Within r²SCAN+rVV10, antiperovskite Mn3InN (space group #221) is found to have an energy of formation of -0.37 eV per atom. In the lab, PdSi (Pnma) shows a formation enthalpy of -57.7 kJ/mol (298 K). orthorhombic PdSi was studied in r2SCAN meta-GGA, where its energy of formation equals -0.51 eV per atom. Within r2SCAN meta-GGA, triclinic B4 O11 Sc2 Sr2 (space group #2) is found to have an energy of formation of -3.17 eV per atom. Within vdW-DF-cx, rhombohedral Hg1 O1 Tl2 (space group #160) is found to have an energy of formation of -0.44 eV per atom. Within r2SCAN meta-GGA, trigonal Ba3 O9 Pb1 Ta2 (space group #164) is found to have an energy of formation of -2.97 eV per atom. rhombohedral Bi3 In1 Te4 (space group #166) was studied in r²SCAN+rVV10, where its energy of formation equals -0.25 eV per atom. Al8SiO14 (space group Pmc21) was studied in r2SCAN meta-GGA, where its energy of formation equals -3.17 eV per atom. Within r²SCAN+rVV10, scheelite-type CaZnF4 is found to have an energy of formation of -3.44 eV per atom.